{"formula": "AlN(0001) with every top Al capped, three quarters by NH2 and one quarter by NH3", "case": "recoil ejection of H from the surface, T = 0 K, cell area A = 1.00 nm², E_recoil = 5.737 eV, outward and ⊥ surface, outermost H bound to 1 surface N, single trajectory", "xc": "r²SCAN molecular dynamics", "magnetization integrated over the atomic spheres of the H at 1.71 fs [Bohr magnetons]": 0.00, "magnetization integrated over the atomic spheres of the H at 3.93 fs [Bohr magnetons]": 0.00, "magnetization integrated over the atomic spheres of the H at 7.95 fs [Bohr magnetons]": 0.31, "magnetization integrated over the atomic spheres of the H at 14.23 fs [Bohr magnetons]": 0.36, "magnetization integrated over the atomic spheres of the H at 21.11 fs [Bohr magnetons]": 0.38, "magnetization integrated over the atomic spheres of the H at 28.25 fs [Bohr magnetons]": 0.38}